Q: What does r²SCAN give for Cu2AlGaO4 (space group No. 44)?
A: The calculated smallest direct gap is 1.853 eV.

Task: estimate the r²SCAN+rVV10 result for CsLiCoF4 (space group No. 123) (at 4.5 GPa).
Answer: largest spin moment on one atom 2.498 μB

Task: estimate the GGA-PBE result for Li2BiNbS6 (space group No. 146).
Answer: volume 21.2 Å³/atom

Task: estimate the GGA-PBE result for Cu2Co3Ni3 (space group No. 99).
Answer: density 8.884 g/cm³, mean distance to the nearest neighbour 2.492 Å, lattice constant a 3.559 Å, lattice constant c 7.081 Å and mean distance from the Cu site to its 12 nearest neighbours 2.513 Å

Q: What does MACE-MPA-0 (machine-learned potential) give for AgCuIn2 (space group No. 156)?
A: The bulk modulus is 57 GPa.

Q: What does HSE06 give for rock-salt SrSe (space group Fm-3m)?
A: The calculated smallest direct gap is 3.626 eV.
Experimentally, SrSe (Fm-3m) has a smallest direct gap of 4.47 eV (NaCl type, single crystal, 2 K, direct gap at X point).

Task: estimate the rVV10 result for BaSnO2 (space group No. 99).
Answer: bulk modulus 53 GPa

Task: estimate the GGA-PBE result for VNbS4 (space group No. 65) (+2% biaxial strain in the (001) plane).
Answer: net moment 0.18 μB/atom

Q: What does GGA-PBE give for CsRbI8 (space group No. 7) (-2% biaxial strain in the (001) plane)?
A: The energy relative to the unstrained cell is 1.159 meV/atom and the mean in-plane stress, positive in tension is -0.176 GPa.

Q: What does MACE-MPA-0 (machine-learned potential) give for KGdSn2O6 (space group No. 123)?
A: The lowest optical phonon at the zone centre (negative if imaginary) is -98.30 cm⁻¹.

Q: What does CHGNet 0.3.0 (machine-learned potential) give for HfZrTa2O8 (space group No. 21) (remark: without LO-TO splitting)?
A: The top optical phonon is 508 cm-1.

Q: What does GGA-PBE give for In2Ga2AlP5 (space group No. 160) (at 0.5 GPa)?
A: The calculated band gap is 0.79 eV.